Computed values

| Compound | Space group | Case | Functional | Remark | Effective mass of electrons [m0] | experimental value |
|---|---|---|---|---|---|---|
| PbZnNCl | P3m1 | -3% biaxial strain in the (0001) plane | rev-vdW-DF2 | - | 0.29 | - |
| MoSSe | P-6m2 | -1.5% uniaxial strain along [11-20] | PBE+D3(BJ) | doubtful | 0.54 | - |
| rhombohedral Au₂CdMnCl₆ | R3, No. 146 | - | DFT-PBE | - | 0.41 | - |
| SiP (silicon monophosphide) | - | 2D slab, -1% biaxial strain in its plane | LAK | doubtful | 0.53 | - |
| tetragonal Mg₄InNbO₈ | I4̄, No. 82 | - | DFT-PBE | - | 0.42 | - |
| MoSTe | - | 2D slab, +2% uniaxial strain along a shortest lattice vector | DFT-r2SCAN | - | 0.58 | - |
| chalcopyrite silver indium disulfide | - | -3% biaxial strain in the (110) plane | DFT-PBEsol | doubtful: the gap is so narrow that the bands may be inverted | 0.07 | - |
| CsAsF6 | R-3 | - | DFT-PBEsol | - | 0.93 | - |
| Ruddlesden–Popper Sr₃Ti₂O₇ | I4/mmm, No. 139 | -1% biaxial strain in the (001) plane | DFT-PBE | - | 0.61 | - |
| GeSi3O8 | P-4m2 | at 6 GPa | rev-vdW-DF2 | - | 1.06 | - |
| tetragonal PbAl₂TiO₆ | P4/mmm, No. 123 | - | DFT-PBE | doubtful | 1.19 | - |
| beta-NaFeO2-type zinc germanium dinitride | - | -1.5% biaxial strain in the (001) plane | revPBE | - | 0.19 | - |
| rhombohedral ZrSnGeSi₃N₈ | R3m, No. 160 | +1.2% uniaxial strain along [0001] | GLLB-SC | - | 0.21 | - |
| cubic ordered Sc₀.₇₅Al₀.₂₅N | P4̄3m, No. 215 | +0.75% uniaxial strain along [110] | DFT-PBEsol | - | 0.48 | - |
| CaCH2O3Cl | C2/m | -1% biaxial strain in the (001) plane | DFT-PBEsol | doubtful | 3.07 | - |
| fluorite TiO2 | Fm-3m | - | BLYP | - | 0.80 | TiO2 (anatase, I41/amd): electron mass = 1 m_e (single crystal) |
| Ba2BiTaO6 | R-3 | -3% biaxial strain in the (0001) plane, other dimensions held | vdW-DF2 | - | 0.49 | - |
| cubic perovskite strontium zirconium trioxide | - | - | DFT-r2SCAN | - | 0.51 | - |
| 2H-copper(I) gallium oxide | - | +3% biaxial strain in the (0001) plane, other dimensions held | r2SCAN+D3(BJ) | - | 0.48 | - |
| LiCuCl2 | R-3m | at 9 GPa | DFT-PBE | - | 0.40 | - |
| Sr2GaSbO6 | Fm-3m | +1% biaxial strain in the (110) plane | rSCAN | - | 0.21 | - |
| monoclinic ordered Hf₀.₂₅Ti₀.₇₅O₂ | Cm, No. 8 | -1.2% biaxial strain in the (001) plane | WC | doubtful | 2.20 | - |
| tetragonal ordered CsTlBr₀.₅Cl₂.₅ | I4mm, No. 107 | -1.2% uniaxial strain along [100] | DFT-PBEsol | doubtful | 0.25 | - |
| cotunnite-type calcium dihydride | - | -2.4% biaxial strain in the (010) plane | PBE+D3(BJ) | doubtful: the result may have an error that comes from the set-up or the analysis | 0.73 | - |